First-principles data

Task: estimate the PBEsol ΔSCF on r2SCAN+rVV10 geometries result for a surface Ga atom (bonded to 3 N, and to Cl of the adsorbate; 0.1 Å above the adsorbate-free surface's top heavy atom) beside reacted Cl2 (split into Cl (on N) and Cl (on Ga)) on clean (10-10)-oriented GaN surface (at a coverage of 1.01/nm²) (remark: its lab check passed, but had no case like this; other products may be lower).
Answer: core-level Ga 2p3/2 binding-energy shift (relative to the substrate's own line) 0.69 eV